First-principles data

Bi6TeSe5 (P3m1), -1% biaxial strain in the (0001) plane | GFN1-xTB (tight binding) | strain energy per atom: 1.174 meV atom⁻¹ | ⟨σ∥⟩ (tension positive): -0.680 GPa
rhombohedral BiFeO3 (R3c), +2.4% biaxial strain in the (0001) plane | MACE-MPA-0 (machine-learned potential) | strain energy per atom: 13.10 meV atom⁻¹ | ⟨σ∥⟩ (tension positive): 6.462 GPa
WSSe (P-3m1), ε_[11-20] = +0.75%, uniaxial | PBE+D3(BJ) | strain energy per atom: 0.697 meV atom⁻¹ | σ_uniaxial (tensile > 0): 1.619 GPa
wurtzite ZnS (P63mc), ε_[11-20] = -3%, uniaxial | Stillinger-Weber (force field) | strain energy per atom: 4.908 meV atom⁻¹ | σ_uniaxial (tensile > 0): -3.133 GPa
CoPt2Ni (P3m1), +1.5% equibiaxial strain in (0001) | PET-OMat-S (machine-learned potential) | strain energy per atom: 7.030 meV atom⁻¹ | ⟨σ∥⟩ (tension positive): 5.305 GPa
Cd2MnZnTe4 (Cm), +2% uniaxial strain along [100] | SevenNet-0+D3(BJ) (machine-learned potential) | strain energy per atom: 1.377 meV atom⁻¹ | σ_uniaxial (tensile > 0): 0.715 GPa
Zn2NCl (P3m1), +2% equibiaxial strain in (0001) | PET-MAD-S 1.6+D3(BJ) (machine-learned potential) | strain energy per atom: 8.426 meV atom⁻¹ | ⟨σ∥⟩ (tension positive): 4.021 GPa
Li2TeO3 (Cc), ε_biax = +1% in the (100) plane, all other strains zero | LDA | strain energy per atom: 0.680 meV atom⁻¹ | ⟨σ∥⟩ (tension positive): 1.369 GPa